DFT results

transition-state theory on r²SCAN+rVV10 run on a single Zn adatom on θ-TaN(0001), with a full layer of NH in the places of the next N (remark: this method missed its lab check on barriers; the program warned about an electronic state; the slab's magnetism may be an artefact; an idealized termination; the prefactor is assumed, and may be tenfold off; only a scale, as the barrier is under 3 kT) finished: hopping rate per path in the easiest direction at 25 °C = 2.4e+12 s⁻¹, hopping rate per path in the easiest direction at 100 °C = 3.7e+12 s⁻¹, hopping rate per path in the easiest direction at 250 °C = 6.4e+12 s⁻¹, hopping rate per path in the easiest direction at 400 °C = 9.3e+12 s⁻¹